Calculated properties

[r2SCAN+rVV10] a single Cu adatom on Mo(110): shortest distance to an Mo atom at the most stable adsorption site = 2.50 angstrom, adatom height at the lowest-energy site, relative to the outermost atom of the clean surface = 1.89 angstrom, Bader charge at the most stable site = -0.27 e, abs(μ_spin) on the adatom (Hirshfeld, lowest site) = 0.00 μB